Within r2SCAN+U, double perovskite Mn2CrSbO6 (at T = 600 K) is found to have a frequency below which phonons contribute 50% of κ_L in 100 nm grains of 71 1/cm and a frequency below which phonons contribute 90% of κ_L in 100 nm grains of 364 1/cm.